DFT results

DFT (r2SCAN) gives the (103) facet of Pd-Cu compound Pd₂Cu [I4/mmm] a work function of 5.11 eV. DFT (r2SCAN) gives the tungsten beryllium silicide W₂Be₃Si [R-3m] an atomic volume of 10.9 Å^3/atom.